Relaxed structures from a DFT study of interstitial Ni at the As core of the Frank partial of vacancy type in GaAs (F-43m)

They can include metastable forms and reference structures, such as a clean host or a free molecule. Learned potentials proposed many of the starting structures, and made any amorphous part.

The defect in the dipole's cell (As308Ga308Ni, charge -2), relaxed in r2SCAN:
617
Lattice="21.3215 -21.2769 -1.8854 20.0624 21.2769 1.9412 0 0 16.0337" pbc="T T T"
As 23.974 -11.88 0.049
Ga 26.293 -11.045 0.03
As 26.295 -8.585 0.034
Ga 28.542 -7.618 0.009
As 33.071 -7.46 0.034
Ga 7.878 -6.616 0.041
As 28.516 -5.208 0.023
Ga 24.01 -4.545 0.043
As 7.93 -4.157 0.041
Ga 30.558 -3.881 0.035
Ga 10.289 -3.533 -0.009
Ga 3.368 -2.956 0.025
As 24.107 -2.11 0.043
Ga 29.545 -1.699 0.034
Ga 26.367 -1.223 0.025
As 3.516 -0.473 0.027
As 37.706 -0.358 0.049
As 19.108 -18.346 0.089
Ga 21.499 -17.586 0.091
As 21.588 -15.122 0.071
Ga 23.948 -14.346 0.058
Ga 16.948 -14.099 0.075
As 17.003 -11.635 0.068
Ga 19.349 -10.948 0.064
Ga 12.43 -10.376 0.066
As 19.382 -8.499 0.061
As 12.438 -7.922 0.064
Ga 21.703 -7.754 0.053
Ga 14.807 -7.37 0.054
Ga 35.274 -6.267 0.053
As 21.711 -5.309 0.054
As 14.83 -4.941 0.05
Ga 17.175 -4.321 0.064
As 35.28 -3.738 0.051
Ga 37.639 -2.855 0.056
As 17.223 -1.903 0.072
Ga 19.539 -1.175 0.064
Ga 12.627 -0.607 0.165
Ga 14.951 2.114 0.229
As 12.612 1.751 0.907
Ga 9.478 7.557 1.789
As 7.361 6.181 1.944
As 14.092 7.648 1.927
As 9.536 10.02 1.879
Ga 11.686 11.325 1.914
Ga 27.466 -14.296 2.04
As 27.476 -11.791 2.043
Ga 29.691 -10.63 2.019
As 29.764 -8.164 2.033
Ga 25.155 -7.769 2.04
Ga 31.894 -6.79 2.042
As 25.156 -5.317 2.042
Ga 27.414 -4.388 2.027
As 31.89 -4.278 2.041
As 4.505 -3.837 2.035
Ga 6.897 -3.162 2.039
Ga 34.054 -2.938 2.047
As 27.735 -1.956 2.03
Ga 22.989 -1.249 2.047
As 34.061 -0.308 2.039
Ga 4.8 0.305 2.032
Ga 38.955 0.45 2.047
Ga 31.873 0.995 2.029
As 22.991 1.179 2.048
Ga 25.297 1.955 2.034
As 4.971 2.811 2.012
As 32.156 3.478 2.021
Ga 7.387 3.598 2.017
Ga 34.542 4.032 2.023
As 25.303 4.362 2.025
As 18.54 4.522 2.047
Ga 27.647 4.934 2.021
Ga 20.825 5.303 2.029
As 34.653 6.518 2.011
As 27.728 7.366 2.005
As 20.848 7.743 1.994
Ga 30.106 7.876 2.006
Ga 23.161 8.485 1.997
Ga 16.335 8.578 1.965
As 30.127 10.33 1.996
As 23.192 10.927 1.982
As 16.308 11.022 1.952
Ga 25.533 11.616 1.987
Ga 18.613 11.864 1.965
As 25.572 14.061 1.975
As 18.64 14.321 1.955
Ga 20.982 15.105 1.965
As 21.051 17.564 1.958
As 22.679 -18.411 2.103
Ga 17.938 -17.493 2.091
As 25.121 -15.153 2.069
As 18.065 -15.014 2.077
Ga 20.428 -14.281 2.075
As 20.484 -11.817 2.065
As 13.548 -11.328 2.059
Ga 22.82 -11.048 2.055
Ga 15.9 -10.709 2.07
As 22.846 -8.59 2.052
As 15.922 -8.26 2.067
As 8.967 -7.56 2.053
Ga 18.268 -7.618 2.064
Ga 11.321 -6.956 2.062
As 18.292 -5.182 2.066
As 11.327 -4.491 2.07
Ga 20.605 -4.453 2.059
Ga 13.728 -4.107 2.072
As 20.682 -2.016 2.058
As 13.726 -1.712 2.1
Ga 16.09 -1.082 2.089
As 7.13 -0.651 2.051
As 16.26 1.313 2.104
Ga 18.521 2.091 2.069
Ga 13.994 5.25 2.127
As 11.572 4.732 2.534
As 12.749 1.494 3.411
As 10.851 6.873 3.669
Ga 12.896 8.269 3.91
As 12.892 10.705 3.926
As 15.149 14.245 3.945
As 17.504 17.596 3.948
As 19.972 20.874 3.942
Ga 26.279 -11.042 4.047
As 26.285 -8.581 4.048
As 12.457 -7.945 4.038
Ga 28.518 -7.585 4.03
As 33.075 -7.473 4.044
As 28.502 -5.186 4.04
Ga 24.016 -4.547 4.048
Ga 30.556 -3.88 4.043
As 35.278 -3.74 4.049
Ga 3.357 -2.964 4.031
As 24.111 -2.113 4.049
Ga 29.544 -1.698 4.015
Ga 26.372 -1.229 4.043
As 3.481 -0.479 4.005
As 37.701 -0.357 4.046
Ga 1.152 0.391 3.999
As 30.534 0.5 4.038
Ga 35.356 0.513 4.032
As 26.402 1.152 4.047
Ga 15.044 2.105 4.044
As 35.617 3.044 4.029
Ga 3.757 3.643 3.997
As 28.738 4.121 4.044
As 21.917 4.452 4.04
Ga 31.125 4.485 4.037
Ga 24.222 5.195 4.045
Ga 17.43 5.341 4.049
As 31.213 6.942 4.016
Ga 33.577 7.49 4.014
As 24.274 7.625 4.002
As 17.44 7.776 3.989
Ga 26.614 8.283 3.988
Ga 19.735 8.584 3.999
As 26.646 10.715 3.986
As 19.75 11.033 3.976
Ga 29.02 11.263 3.999
Ga 15.13 11.766 3.954
Ga 22.077 11.798 3.983
As 22.123 14.253 3.973
Ga 24.479 14.971 3.981
Ga 17.468 15.127 3.957
Ga 19.877 18.397 3.956
As 19.103 -18.346 4.1
Ga 21.494 -17.586 4.106
As 21.582 -15.121 4.084
Ga 23.94 -14.345 4.074
Ga 16.947 -14.107 4.079
As 23.964 -11.878 4.063
As 17.005 -11.643 4.069
Ga 19.351 -10.952 4.069
Ga 12.443 -10.391 4.056
As 19.386 -8.502 4.063
Ga 21.707 -7.758 4.057
Ga 14.818 -7.366 4.083
Ga 7.868 -6.63 4.06
Ga 35.274 -6.269 4.058
As 21.717 -5.313 4.057
As 14.843 -4.933 4.095
Ga 17.191 -4.326 4.078
As 7.907 -4.162 4.068
Ga 37.636 -2.854 4.061
As 17.254 -1.908 4.075
Ga 19.562 -1.169 4.062
As 19.564 1.262 4.099
Ga 21.86 2.017 4.054
As 8.555 2.6 4.051
As 15.171 4.501 4.092
Ga 10.283 -3.646 4.174
Ga 12.707 -0.797 4.154
Ga 8.242 0.088 4.157
Ga 11.029 3.089 4.261
As 10.352 -1.233 4.836
Ga 28.615 1.831 4.8
Ga 9.564 7.314 5.795
As 9.6 9.87 5.837
As 7.351 6.137 5.906
As 13.996 7.521 5.944
Ga 11.685 11.303 5.928
As 27.49 -11.807 6.038
Ga 29.719 -10.673 5.961
As 29.776 -8.192 6.007
Ga 31.892 -6.788 6.04
Ga 27.411 -4.38 6.048
As 31.89 -4.273 6.048
As 4.473 -3.85 6.045
As 27.749 -1.951 6.047
As 34.125 -0.338 6.048
Ga 4.659 0.326 6.031
Ga 31.934 0.873 6.039
Ga 25.226 1.915 6.041
As 4.952 2.812 6.004
As 32.153 3.413 6.029
Ga 7.386 3.58 6.029
Ga 34.528 4.021 6.031
As 25.346 4.344 6.03
Ga 27.674 5.066 6.026
Ga 20.807 5.29 6.045
As 34.652 6.507 6.018
As 27.713 7.462 6.012
As 20.859 7.733 6
Ga 30.109 7.891 6.015
Ga 16.249 8.511 5.984
Ga 23.17 8.483 6.005
As 30.136 10.341 6.006
As 23.191 10.924 5.99
As 16.283 10.976 5.964
Ga 25.537 11.591 5.997
Ga 18.592 11.841 5.976
As 25.567 14.041 5.99
As 18.627 14.304 5.965
Ga 20.972 15.094 5.973
As 21.041 17.556 5.964
As 22.686 -18.409 6.113
Ga 17.935 -17.491 6.102
As 25.137 -15.15 6.074
As 18.061 -15.011 6.089
Ga 20.423 -14.279 6.086
Ga 27.499 -14.317 6.051
As 20.48 -11.815 6.076
As 13.547 -11.331 6.066
Ga 22.815 -11.045 6.068
Ga 15.904 -10.732 6.074
As 22.843 -8.585 6.064
As 15.935 -8.291 6.07
Ga 25.151 -7.763 6.053
As 8.979 -7.568 6.065
Ga 18.276 -7.631 6.071
Ga 11.368 -7.091 6.068
As 25.154 -5.312 6.055
As 18.303 -5.198 6.073
As 11.414 -4.668 6.085
Ga 20.611 -4.463 6.064
Ga 13.748 -4.01 6.105
Ga 6.85 -3.172 6.077
Ga 34.07 -2.953 6.055
As 20.682 -2.029 6.064
Ga 22.985 -1.26 6.054
Ga 16.196 -1.041 6.094
As 6.919 -0.644 6.093
Ga 38.943 0.45 6.054
As 22.95 1.167 6.054
Ga 18.385 2.102 6.089
As 18.509 4.531 6.074
Ga 13.895 5.07 6.079
As 13.846 -1.565 6.17
As 16.055 1.364 6.152
As 12.112 3.429 6.391
Ga 28.615 1.832 7.274
As 10.375 -1.208 7.383
As 10.71 6.844 7.85
Ga 12.826 8.19 7.94
As 12.875 10.656 7.938
As 19.964 20.876 7.947
Ga 26.292 -11.044 8.048
Ga 28.541 -7.618 8.027
As 28.514 -5.208 8.041
Ga 10.302 -3.641 8.017
Ga 3.347 -2.959 8.048
Ga 26.369 -1.224 8.042
As 3.445 -0.474 8.036
Ga 8.296 0.159 8.016
Ga 1.131 0.394 8.019
As 30.533 0.5 8.039
As 26.403 1.156 8.037
As 35.615 3.043 8.038
Ga 3.771 3.648 8.009
As 28.736 4.126 8.013
As 21.926 4.45 8.042
Ga 31.125 4.484 8.018
Ga 24.228 5.194 8.017
As 31.213 6.94 8.017
Ga 33.577 7.488 8.018
As 24.273 7.623 8.014
As 17.448 7.774 7.985
Ga 26.612 8.279 8.034
Ga 19.74 8.581 7.994
As 26.643 10.71 8.013
As 19.75 11.029 7.982
Ga 29.017 11.256 8.012
Ga 15.109 11.751 7.959
Ga 22.075 11.793 7.991
As 15.14 14.238 7.953
As 22.114 14.246 7.982
Ga 24.467 14.961 7.99
Ga 17.461 15.123 7.964
As 17.498 17.595 7.955
Ga 19.871 18.398 7.964
As 19.104 -18.345 8.108
Ga 21.495 -17.585 8.112
As 21.585 -15.12 8.09
Ga 23.946 -14.343 8.079
Ga 16.948 -14.101 8.093
As 23.972 -11.878 8.068
As 17.004 -11.638 8.087
Ga 19.35 -10.949 8.082
Ga 12.442 -10.421 8.079
As 26.294 -8.584 8.051
As 19.384 -8.5 8.08
As 12.466 -7.982 8.078
Ga 21.704 -7.755 8.071
As 33.07 -7.46 8.051
Ga 14.825 -7.392 8.068
Ga 7.877 -6.627 8.071
Ga 35.273 -6.267 8.07
As 21.713 -5.31 8.072
As 14.862 -4.965 8.073
Ga 24.011 -4.545 8.06
Ga 17.201 -4.333 8.078
As 7.923 -4.16 8.07
Ga 30.557 -3.884 8.053
As 35.278 -3.739 8.068
Ga 37.636 -2.854 8.073
As 24.108 -2.11 8.06
As 17.278 -1.916 8.092
Ga 29.545 -1.7 8.054
Ga 19.579 -1.177 8.078
As 37.704 -0.357 8.067
Ga 35.357 0.512 8.062
As 19.576 1.256 8.059
Ga 21.867 2.016 8.059
As 8.585 2.799 8.06
As 15.112 4.509 8.121
Ga 17.384 5.341 8.084
Ga 12.697 -0.622 8.178
Ga 10.732 4.321 8.178
Ga 14.944 2.102 8.26
As 12.601 1.719 8.947
Ga 9.475 7.556 9.805
As 14.093 7.648 9.944
As 9.536 10.02 9.896
Ga 11.685 11.325 9.931
Ga 29.69 -10.63 10.035
As 29.763 -8.164 10.05
Ga 27.413 -4.388 10.046
As 4.5 -3.835 10.047
As 27.733 -1.956 10.049
Ga 4.749 0.312 10.008
Ga 31.873 0.994 10.048
As 4.96 2.817 10.025
As 32.156 3.477 10.039
Ga 34.542 4.031 10.04
As 25.302 4.361 10.041
Ga 27.646 4.93 10.038
Ga 20.826 5.303 10.045
As 7.361 6.178 9.956
As 34.654 6.515 10.029
As 27.726 7.362 10.022
As 20.848 7.743 10.011
Ga 30.104 7.869 10.024
Ga 23.161 8.483 10.015
Ga 16.336 8.578 9.982
As 30.129 10.321 10.016
As 23.191 10.926 10
As 16.307 11.021 9.968
Ga 25.532 11.612 10.006
Ga 18.612 11.862 9.982
As 25.57 14.056 9.997
As 18.635 14.318 9.972
Ga 20.976 15.102 9.983
As 21.037 17.56 9.974
As 22.682 -18.412 10.12
Ga 17.938 -17.492 10.111
As 25.123 -15.152 10.087
As 18.065 -15.013 10.097
Ga 20.428 -14.28 10.095
Ga 27.468 -14.297 10.056
As 20.482 -11.816 10.085
As 27.477 -11.791 10.059
As 13.55 -11.337 10.087
Ga 22.819 -11.047 10.075
Ga 15.901 -10.712 10.09
As 22.845 -8.589 10.072
As 15.926 -8.264 10.092
Ga 25.154 -7.768 10.059
As 8.976 -7.566 10.074
Ga 18.27 -7.62 10.084
Ga 11.347 -7.003 10.051
Ga 31.894 -6.79 10.059
As 25.155 -5.316 10.061
As 18.297 -5.185 10.091
As 11.352 -4.565 10.072
Ga 20.608 -4.454 10.079
As 31.89 -4.277 10.059
Ga 13.737 -4.112 10.072
Ga 6.89 -3.136 10.069
Ga 34.054 -2.938 10.065
As 20.692 -2.017 10.085
As 13.784 -1.72 10.112
Ga 22.996 -1.25 10.069
Ga 16.128 -1.096 10.089
As 7.047 -0.622 10.054
As 34.063 -0.307 10.058
Ga 38.951 0.45 10.07
As 22.992 1.178 10.066
As 16.27 1.304 10.122
Ga 25.297 1.954 10.052
Ga 18.523 2.09 10.084
Ga 7.388 3.591 10.054
As 18.543 4.522 10.064
Ga 13.995 5.252 10.147
As 11.578 4.729 10.562
As 10.287 -1.214 10.907
As 12.771 1.477 11.448
As 10.851 6.873 11.684
Ga 12.895 8.269 11.926
As 12.892 10.705 11.943
Ga 28.518 -7.585 12.047
Ga 3.361 -2.957 12.047
Ga 29.543 -1.697 12.042
As 3.494 -0.474 12.024
Ga 1.165 0.389 12.022
As 35.616 3.045 12.049
Ga 3.76 3.642 12.016
As 31.213 6.94 12.034
Ga 33.578 7.484 12.036
As 24.273 7.623 12.019
As 17.442 7.78 12.006
Ga 26.612 8.281 12.005
Ga 19.736 8.586 12.017
As 26.644 10.711 12.003
As 19.751 11.034 11.994
Ga 29.018 11.261 12.016
Ga 15.13 11.766 11.971
Ga 22.077 11.799 12.001
As 15.148 14.245 11.962
As 22.121 14.253 11.99
Ga 24.475 14.975 12
Ga 17.466 15.126 11.974
As 17.501 17.596 11.966
Ga 19.872 18.398 11.976
As 19.964 20.876 11.968
As 19.107 -18.346 12.119
Ga 21.499 -17.589 12.123
As 21.585 -15.123 12.102
Ga 23.944 -14.347 12.093
Ga 16.947 -14.105 12.099
As 23.965 -11.88 12.082
As 17.003 -11.64 12.092
Ga 26.28 -11.043 12.064
Ga 19.349 -10.949 12.089
Ga 12.442 -10.383 12.08
As 26.286 -8.582 12.065
As 19.382 -8.5 12.087
As 12.453 -7.939 12.064
Ga 21.704 -7.756 12.078
As 33.076 -7.473 12.061
Ga 14.811 -7.355 12.1
Ga 7.872 -6.611 12.076
Ga 35.275 -6.268 12.076
As 21.714 -5.311 12.081
As 28.502 -5.186 12.057
As 14.83 -4.923 12.117
Ga 24.014 -4.547 12.069
Ga 17.178 -4.323 12.096
As 7.916 -4.153 12.08
Ga 30.556 -3.879 12.06
As 35.279 -3.739 12.067
Ga 10.262 -3.471 12.061
Ga 37.638 -2.853 12.081
As 24.108 -2.112 12.074
As 17.253 -1.906 12.099
Ga 19.558 -1.17 12.085
Ga 26.37 -1.229 12.065
Ga 12.527 -0.848 12.082
As 37.705 -0.356 12.072
Ga 8.401 0.032 12.095
As 30.533 0.5 12.058
Ga 35.358 0.514 12.054
As 26.4 1.151 12.065
As 19.565 1.262 12.115
Ga 21.859 2.017 12.071
Ga 15.049 2.107 12.059
As 8.554 2.588 12.06
As 28.737 4.12 12.061
As 15.179 4.503 12.105
As 21.917 4.452 12.056
Ga 31.124 4.484 12.055
Ga 24.221 5.194 12.062
Ga 17.433 5.346 12.066
Ga 11.024 3.061 12.267
Ga 28.614 1.831 12.818
Ni 10.332 -1.233 13.123
Ga 9.563 7.316 13.811
As 7.355 6.139 13.921
As 9.601 9.871 13.853
Ga 11.686 11.303 13.945
Ga 29.72 -10.673 13.977
As 29.777 -8.192 14.023
As 11.361 -4.566 14.045
Ga 4.746 0.305 14.032
As 4.969 2.806 14.013
As 32.154 3.415 14.047
Ga 7.399 3.58 14.029
As 25.344 4.344 14.047
Ga 27.672 5.067 14.043
As 34.651 6.51 14.043
As 13.996 7.52 13.959
As 27.712 7.463 14.029
As 20.859 7.733 14.017
Ga 30.108 7.894 14.032
Ga 16.249 8.512 14
Ga 23.169 8.484 14.022
As 30.136 10.343 14.023
As 23.192 10.925 14.007
As 16.284 10.977 13.981
Ga 25.536 11.596 14.012
Ga 18.592 11.842 13.993
As 25.572 14.045 14.003
As 18.628 14.305 13.982
Ga 20.972 15.098 13.991
As 21.044 17.559 13.98
As 22.698 -18.412 14.129
Ga 17.937 -17.491 14.118
As 25.143 -15.158 14.091
As 18.062 -15.011 14.106
Ga 20.424 -14.279 14.102
Ga 27.503 -14.319 14.065
As 20.48 -11.815 14.094
As 27.492 -11.808 14.055
As 13.54 -11.315 14.094
Ga 22.816 -11.045 14.085
Ga 15.899 -10.721 14.095
As 22.843 -8.586 14.082
As 15.924 -8.279 14.093
Ga 25.151 -7.764 14.07
As 8.985 -7.555 14.075
Ga 18.266 -7.624 14.092
Ga 11.361 -6.998 14.067
Ga 31.893 -6.787 14.057
As 25.154 -5.312 14.073
As 18.289 -5.191 14.096
Ga 20.6 -4.461 14.085
Ga 27.411 -4.379 14.065
As 31.891 -4.272 14.064
Ga 13.705 -3.973 14.113
As 4.493 -3.838 14.056
Ga 6.877 -3.141 14.081
Ga 34.071 -2.954 14.072
As 20.667 -2.027 14.092
As 27.75 -1.951 14.065
As 13.758 -1.533 14.142
Ga 22.974 -1.26 14.077
Ga 16.122 -1.049 14.089
As 7.028 -0.633 14.082
As 34.124 -0.338 14.066
Ga 38.958 0.449 14.078
Ga 31.934 0.875 14.057
As 22.947 1.167 14.072
Ga 25.223 1.915 14.059
Ga 18.381 2.1 14.104
Ga 34.527 4.023 14.051
As 18.51 4.53 14.09
Ga 13.898 5.067 14.09
Ga 20.807 5.29 14.062
As 16.055 1.361 14.164
As 12.11 3.433 14.399
Ga 28.614 1.833 15.291
As 10.391 -1.161 15.422
As 10.71 6.845 15.866
Ga 1.179 0.39 16.044
Ga 3.785 3.637 16.015
As 28.736 4.127 16.03
Ga 31.125 4.487 16.035
Ga 24.227 5.195 16.034
As 31.212 6.943 16.034
Ga 33.574 7.5 16.041
As 24.274 7.625 16.031
As 17.45 7.779 16.001
Ga 12.827 8.189 15.956
Ga 26.613 8.285 16.05
Ga 19.742 8.585 16.011
As 12.876 10.655 15.955
As 26.646 10.716 16.028
As 19.753 11.033 15.999
Ga 29.02 11.271 16.025
Ga 15.109 11.751 15.976
Ga 22.078 11.799 16.007
As 15.142 14.239 15.97
As 22.12 14.252 15.997
Ga 24.474 14.974 16
Ga 17.463 15.124 15.982
As 17.503 17.596 15.973
Ga 19.88 18.399 15.983
As 19.987 20.877 15.976
Ga 8.405 0.149 16.056
As 30.532 0.501 16.055
Ga 35.359 0.512 16.079
As 26.402 1.156 16.054
As 19.569 1.257 16.076
Ga 21.863 2.015 16.077
As 8.593 2.809 16.073
As 35.617 3.043 16.055
As 21.925 4.45 16.06
As 15.118 4.519 16.135
Ga 17.388 5.348 16.098
Ga 10.721 4.318 16.181
